Simulation summary

fluorinated (-111) facet of m-ZrO2 carrying 18.0 F per square nanometre, ligand transfer F* + B(CH3)3 → CH3* + BF(CH3)2, which hands CH3 to a top Zr atom (originally bonded to 5 F and 3 O), simulation cell with a 1.33 nm² cross-section parallel to the surface | RPBE//r2SCAN+rVV10 (remark: not checked against measurements; the starting site has a lower form; the surface is metastable, as it has a lower form) | adsorption energy before reaction (negative if bound): 0.28 eV | reaction energy from the separated reactants to the separated products: 0.86 eV | reaction energy before product desorption, relative to the separated reactants: 1.61 eV | desorption energy of the product molecule: -0.75 eV
the reaction COH* → OH* + C* on Al-terminated Ni2Al3(10-11) | optB88-vdW//rev-vdW-DF2 (remark: not checked against measurements) | reaction energy for separately adsorbed reactants and products: -2.38 eV
amorphous In-Ga oxide (In:Ga = 1:2), O atom (bonded to 1 In and 3 Ga; to 1 In and 2 Ga without the defect; 3.77 Å from the defect) at interstitial H (charge -1; as a hydroxyl; nearest metals Ga at 2.3 Å, In at 2.5 Å, In at 2.5 Å, In at 2.8 Å and Ga at 3.1 Å) | LAK on r2SCAN geometries (remark: such values missed their lab check; a learned potential made the glass; metals trap two of the electrons, and in HSE06 such forms are almost never as stable as charge +1; includes a lasting rearrangement of the glass) | ¹⁷O QCC (C_Q): -1.93 MHz
hexagonal La2O3 [P-3m1], silicon substituting for lanthanum (Si_{La}), charge 0, spin 1/2, about Cs symmetry, nucleus: La with 7 O at 2.35 to 2.74 Å, 8.64 Å from the atom with the most spin | DD-PBE0 on HSE06 geometries (remark: hardly checked against measurements for such a metal; this charge is never the stable one; probably depends on the cell's size; the orbital term is left out, and may be large; the isotropic part lacks core polarization) | A_iso(¹³⁹La): 12.7 MHz | ¹³⁹La dipolar hyperfine term A_dip (A∥ = A_iso + 2A_dip): -0.25 MHz
C diffusion along the coincidence interface of Cu(111) with two sheets of 2H-MoS2, 19:12 lattice match, 6.6° rotation, strains of -0.2% and -0.2% in MoS2 | rev-vdW-DF2 (remark: the same calculation in r2SCAN missed its lab check; an idealized interface) | carbon interstitial migration energy in the [-101] direction: 0.86 eV | carbon interstitial migration energy in the [1-21] direction: 0.86 eV
loss of one H atom from adsorbed C2H5 to the surface, forming CH3CH* and H*, on Al-terminated NiAl(100) | optB88-vdW//rev-vdW-DF2 (remark: not checked against measurements) | reaction energy for separately adsorbed reactants and products: -0.20 eV
antipolar orthorhombic (Pbca) Hf0.5Zr0.5O2 with Se on 1.56% of the anion sites, zero stress, one Hf16Zr16O63Se special quasirandom structure (SQS) | GGA-PBEsol (remark: not checked against measurements) | theoretical Eg (counting any defect levels): 2.83 eV
pristine α-quartz SiO2(0001) reconstructed to close the surface with siloxane bridges, reaction H2 → H* + H* (dissociative adsorption), calculated in a cell of 1.44 square nanometers | HSE06-D3(BJ)//r2SCAN+rVV10 with a CCSD(T) cluster correction (remark: r2SCAN+rVV10 missed its lab check on barriers; another bond may react more easily; may be largely strain) | activation energy from the adsorbed state: 3.31 eV | transition-state energy relative to the separated reactants: 3.26 eV | energy barrier in the reverse direction: 0.73 eV
Si2CN4 [Aea2], tungsten substituting for carbon (W_{C}) | r2SCAN with HSE06 band edges (remark: a charge may not be stable; a further charge may be stable; the carriers may be the host's own) | q_min (lowest stable charge state): -4 e
OsAl [Pm-3m], Na migration by the vacancy mechanism, on Os's site, paired with a vacancy of Os | r2SCAN meta-GGA | q_Bader(Na) at the transition state: 0.73 e | local magnetic moment on Na in the transition state: 0 μB | V_rel (saddle point): 8.7 Å^3 | d_min(Na-Al) at the TS: 2.66 Å | d_min(Na-Os) at the TS: 2.96 Å
oxygen vacancy (V_O) in the vicinity of the HfO2/Si(001) interface, 1.1 Å into the amorphous HfO2 from interface 1, the upper (001) face of Si against HfO2, total charge 0, reaction: the O vacancy + H2 → 2 H on its cations | r2SCAN + harmonic transition-state theory (remark: one path at one site in one model; the bonds that change differ from those named; more than one step, with one saddle converged; only H's modes are counted; no tunnelling; not checked against measurements) | kH/kD for the reverse reaction at 125 °C: 1.9 | kH/kD for the reverse reaction at 400 °C: 1.6
hydroxylated monoclinic HfO2(-111), with 2.3 terminal OH and 2.3 bridging OH per nm², band of the bend of CH bonded to two C (mixed with the C-C stretch of CH bonded to two C; the 2nd highest in wavenumber of 9 such; one mode per cell) at the reacting site after the step OH* + aniline → NHPh* + H2O, 1.3 nm² cell | GGA-PBEsol (remark: not checked against measurements; the product may have lower forms) | infrared intensity per cell for polarization perpendicular to the surface: 1.5 km/mol
Ru(0001), with a full layer of H in fcc hollows, recoil ejection of RuH from the surface, outward-normal kick to the whole RuH group incl. shared ligands, 9 Ru-Ru, 2 Ru-H and 2 H-Ru bonds to the surface, Ru 1.04 Å below the highest atom, 1.01 nm² cell, 0 K | r2SCAN meta-GGA (remark: this method missed its lab check on differences between elements' cohesive energies) | rigid separation energy of neutral RuH from the surface (no atoms relaxed): 8.63 eV
amorphous InGaO_x (In/Ga = 2/1), O atom (bonded to 2 In and 1 Ga; 3.37 Å from the defect) at an O vacancy (charge +2; the missing O was bonded to 2 In and 2 Ga; nearest metals In at 1.8 Å, Ga at 2.1 Å, In at 2.2 Å, Ga at 2.6 Å and Ga at 3.4 Å) | HSE06 on r2SCAN geometries (remark: such values missed their lab check; a learned potential made the glass; includes a lasting rearrangement of the glass) | ¹⁷O QCC (C_Q): -3.62 MHz
adsorbate-free W(110), surface W atom (bonded to H and 10 W, and to Si of the adsorbate; level with the adsorbate-free surface's top heavy atom; one of 2 alike) beside reacted SiH2(NEt2)2 (split into C8H21N2Si (on W) and H (on W)), coverage 0.67 × 10¹⁴ cm⁻² | r2SCAN on r2SCAN+rVV10 geometries (remark: other products may be lower) | ground-state Bader charge of W: 0.17 e | net Bader charge of the core-ionized tungsten atom, core-hole charge included: -0.47 e
amorphous InGaO_x (In/Ga = 1/1), In atom (with a share of the trapped electrons; neighbours O at 2.11, 2.13 and 2.18 Å; nearest metal Ga at 2.75 Å; 1.49 Å from the defect) at an O vacancy (charge 0; the missing O was bonded to 1 In and 2 Ga; nearest metals In at 1.5 Å, Ga at 1.8 Å, Ga at 2.5 Å, Ga at 3.0 Å and Ga at 3.6 Å) | HSE06 ΔSCF on r2SCAN geometries (remark: not checked against measurements; a learned potential made the glass) | In 3d BE shift vs. mean In BE of the defect-free film: -0.15 eV